DFT results

formula, symmetry, method, result
Dy2Ir3Ge5, No. 72, DFT (r2SCAN), bulk modulus B 155 GPa
EuRuO4, Pbcn, DFT (r2SCAN), average Bader volume of Eu 15.9 Å3; average Bader volume of Ru 9.9 Å3; average Bader volume of O 13.9 Å3
LiLa2Al3, R-3m, DFT (r2SCAN), ρλ product along the least favorable axis 27.4 ×10⁻¹⁶ Ω m²
CrPSe, No. 198, DFT (r2SCAN), formation energy relative to the convex hull 73 meV/atom; cohesive energy 3.68 eV/atom; ρ 5.01 g/cm3
Sc4RhAu3, Pmmm, DFT (r2SCAN), formation enthalpy -0.88 eV/atom
Cs2TaI4Cl2, C2/m, r²SCAN+rVV10, Vzz(Cl) 5.60 ×10²¹ V/m²; asymmetry parameter η of the Cl EFG tensor 0.14; absolute value of the nuclear quadrupole coupling constant of chlorine 11.1 MHz; highest zero-field quadrupole resonance frequency of the Cl nuclei 5.55 MHz
YCoNiGe2, I-4m2, DFT (r2SCAN), average Bader volume of Y 15.1 Å3; average Bader volume of Co 13.8 Å3; average Bader volume of Ni 14.0 Å3; average Bader volume of Ge 18.3 Å3
NdGa2, No. 191, DFT (r2SCAN), Nd 5d partial density of states at the Fermi level per eV per Nd atom 0.79; Ga 4s partial density of states at the Fermi level per eV per Ga atom 0.009; Ga 4p partial density of states at the Fermi level per eV per Ga atom 0.18